Computed values

r2SCAN gives the threading dislocation with b = 1/3⟨11-23⟩ (mixed type) in O1 Zn1 (space group P6₃mc, hexagonal) (Burgers vector 1/3⟨11-23⟩, line along [0001], glide plane (1-100), core structure: 5/7 ring, dipole array with cores 18 Å apart) (remark: not checked against measurements) a smallest bond angle (at the core) of 82 degrees, a largest bond angle (at the core) of 139 degrees, a lowest change in an atom's Voronoi volume from the bulk (at the core) of -9.9 % and a highest change in an atom's Voronoi volume from the bulk (at the core) of 7.9 %. r2SCAN predicts that the Shockley partial of 90° character in S1 Zn1 (space group F-43m, cubic) (Burgers vector 1/6⟨112⟩, line along ⟨110⟩, glide plane (111), lowest core structure found, dipole array with cores 18 Å apart) (remark: not checked against measurements) has a smallest bond angle (at the Zn core) of 90 degrees, a largest bond angle (at the Zn core) of 122 degrees, a lowest change in an atom's Voronoi volume from the bulk (at the Zn core) of -4.0 % and a highest change in an atom's Voronoi volume from the bulk (at the Zn core) of 14.1 %. r2SCAN gives the non-dissociated 60° dislocation in Al1 As1 (space group F-43m, cubic) (Burgers vector 1/2⟨110⟩, line along ⟨110⟩, glide plane (111), core structure: glide set, with a 5/7 ring and a single period, dipole array with cores 20 Å apart) (remark: not checked against measurements) a smallest bond angle (at the As core) of 81 degrees, a largest bond angle (at the As core) of 135 degrees, a lowest change in an atom's Voronoi volume from the bulk (at the As core) of -7.6 % and a highest change in an atom's Voronoi volume from the bulk (at the As core) of 9.2 %. r2SCAN predicts that the Shockley partial of 90° character in Te1 Zn1 (space group F-43m, cubic) (Burgers vector 1/6⟨112⟩, line along ⟨110⟩, glide plane (111), lowest core structure found, dipole array with cores 20 Å apart) (remark: not checked against measurements; the cell has little or no gap, so it may not be converged) has a smallest bond angle (at the Te core) of 98 degrees and a largest bond angle (at the Te core) of 120 degrees. r2SCAN gives the Shockley partial of 90° character in As1 B1 (space group F-43m, cubic) (Burgers vector 1/6⟨112⟩, line along ⟨110⟩, glide plane (111), core structure: glide set, with the single-period reconstruction, dipole array with cores 16 Å apart) (remark: not checked against measurements; the cell has little or no gap, so it may not be converged) a smallest bond angle (at the B core) of 95 degrees and a largest bond angle (at the B core) of 133 degrees. r2SCAN predicts that the 1/2⟨110⟩{001} edge dislocation in As1 In1 (space group F-43m, cubic) (Burgers vector 1/2⟨110⟩, line along ⟨110⟩, glide plane (001), core structure: 5/7 ring, dipole array with cores 21 Å apart) (remark: not checked against measurements; the cell has little or no gap, so it may not be converged; the crystal between the cell's cores is strongly sheared) has a smallest bond angle (at the In core) of 98 degrees and a largest bond angle (at the In core) of 133 degrees. r2SCAN predicts that the 1/6⟨2-203⟩ Frank–Shockley partial in In1 N1 (space group P6₃mc, hexagonal) (Burgers vector 1/6⟨2-203⟩, line along ⟨11-20⟩, fault plane (0001), lowest core structure found, dipole array with cores 15 Å apart) (remark: not checked against measurements; the cell has little or no gap, so it may not be converged) has a smallest bond angle (at the In core) of 81 degrees and a largest bond angle (at the In core) of 133 degrees. r2SCAN gives the non-dissociated 60° dislocation in Ga1 Sb1 (space group F-43m, cubic) (Burgers vector 1/2⟨110⟩, line along ⟨110⟩, glide plane (111), core structure: glide set, with a 5/7 ring and a single period, dipole array with cores 21 Å apart) (remark: not checked against measurements) a smallest bond angle (at the Ga core) of 92 degrees, a largest bond angle (at the Ga core) of 143 degrees, a lowest change in an atom's Voronoi volume from the bulk (at the Ga core) of -6.8 % and a highest change in an atom's Voronoi volume from the bulk (at the Ga core) of 13.5 %. r2SCAN gives the vacancy-type Frank partial dislocation in Al1 Sb1 (space group F-43m, cubic) (Burgers vector 1/3⟨111⟩, line along ⟨110⟩, fault plane (111), lowest core structure found, dipole array with cores 18 Å apart) (remark: not checked against measurements) a smallest bond angle (at the Al core) of 88 degrees, a largest bond angle (at the Al core) of 144 degrees, a lowest change in an atom's Voronoi volume from the bulk (at the Al core) of -7.0 % and a highest change in an atom's Voronoi volume from the bulk (at the Al core) of 17.9 %. r2SCAN predicts that the basal 90° Shockley partial in AlN (space group P63mc) (Burgers vector 1/3⟨1-100⟩, line along ⟨11-20⟩, glide plane (0001), lowest core structure found, dipole array with cores 14 Å apart) (remark: not checked against measurements) has a smallest bond angle (at the Al core) of 61 degrees, a largest bond angle (at the Al core) of 137 degrees, a lowest change in an atom's Voronoi volume from the bulk (at the Al core) of -4.7 % and a highest change in an atom's Voronoi volume from the bulk (at the Al core) of 19.9 %. r2SCAN predicts that the extrinsic Frank partial in Se1 Zn1 (space group F-43m, cubic) (Burgers vector 1/3⟨111⟩, line along ⟨110⟩, fault plane (111), lowest core structure found, dipole array with cores 20 Å apart) (remark: not checked against measurements) has a smallest bond angle (at the Zn core) of 73 degrees, a largest bond angle (at the Zn core) of 153 degrees, a lowest change in an atom's Voronoi volume from the bulk (at the Zn core) of -9.9 % and a highest change in an atom's Voronoi volume from the bulk (at the Zn core) of 8.5 %. r2SCAN gives the extrinsic Frank partial in B1 P1 (space group F-43m, cubic) (Burgers vector 1/3⟨111⟩, line along ⟨110⟩, fault plane (111), lowest core structure found, dipole array with cores 16 Å apart) (remark: not checked against measurements; the cell has little or no gap, so it may not be converged) a smallest bond angle (at the B core) of 82 degrees and a largest bond angle (at the B core) of 140 degrees. r2SCAN predicts that the Frank partial of vacancy type in GaAs (space group F-43m) (Burgers vector 1/3⟨111⟩, line along ⟨110⟩, fault plane (111), lowest core structure found, dipole array with cores 18 Å apart) (remark: not checked against measurements) has a smallest bond angle (at the As core) of 88 degrees, a largest bond angle (at the As core) of 135 degrees, a lowest change in an atom's Voronoi volume from the bulk (at the As core) of -6.0 % and a highest change in an atom's Voronoi volume from the bulk (at the As core) of 16.5 %. r2SCAN predicts that the 1/2⟨110⟩{001} edge dislocation in Al1 P1 (space group F-43m, cubic) (Burgers vector 1/2⟨110⟩, line along ⟨110⟩, glide plane (001), core structure: 5/7 ring, dipole array with cores 19 Å apart) (remark: not checked against measurements; the crystal between the cell's cores is strongly sheared) has a smallest bond angle (at the P core) of 93 degrees, a largest bond angle (at the P core) of 128 degrees, a lowest change in an atom's Voronoi volume from the bulk (at the P core) of -10.6 % and a highest change in an atom's Voronoi volume from the bulk (at the P core) of 16.0 %. r2SCAN gives the extrinsic Frank partial in B1 N1 (space group F-43m, cubic) (Burgers vector 1/3⟨111⟩, line along ⟨110⟩, fault plane (111), lowest core structure found, dipole array with cores 12 Å apart) (remark: not checked against measurements; the cell has little or no gap, so it may not be converged) a smallest bond angle (at the B core) of 88 degrees and a largest bond angle (at the B core) of 133 degrees. r2SCAN gives the vacancy-type Frank partial dislocation in C (space group Fd-3m, cubic) (Burgers vector 1/3⟨111⟩, line along ⟨110⟩, fault plane (111), core structure: 5/7 ring, with every atom fourfold, dipole array with cores 11 Å apart) (remark: not checked against measurements) a smallest bond angle (at the core) of 93 degrees, a largest bond angle (at the core) of 130 degrees, a lowest change in an atom's Voronoi volume from the bulk (at the core) of -13.4 % and a highest change in an atom's Voronoi volume from the bulk (at the core) of 16.4 %. r2SCAN gives the Shockley partial of 90° character in In1 P1 (space group F-43m, cubic) (Burgers vector 1/6⟨112⟩, line along ⟨110⟩, glide plane (111), core structure: glide set, with the single-period reconstruction, dipole array with cores 20 Å apart) (remark: not checked against measurements) a smallest bond angle (at the In core) of 97 degrees, a largest bond angle (at the In core) of 138 degrees, a lowest change in an atom's Voronoi volume from the bulk (at the In core) of -4.5 % and a highest change in an atom's Voronoi volume from the bulk (at the In core) of 7.0 %. r2SCAN gives the 90° Shockley partial in CdTe (space group F-43m) (Burgers vector 1/6⟨112⟩, line along ⟨110⟩, glide plane (111), core structure: glide set, unreconstructed, dipole array with cores 22 Å apart) (remark: not checked against measurements; the cell has little or no gap, so it may not be converged) a smallest bond angle (at the Te core) of 98 degrees and a largest bond angle (at the Te core) of 122 degrees. r2SCAN predicts that the vacancy-type Frank partial dislocation in Ge (space group Fd-3m, cubic) (Burgers vector 1/3⟨111⟩, line along ⟨110⟩, fault plane (111), lowest core structure found, dipole array with cores 16 Å apart) (remark: not checked against measurements; the cell has little or no gap, so it may not be converged) has a smallest bond angle (at the core) of 75 degrees and a largest bond angle (at the core) of 156 degrees.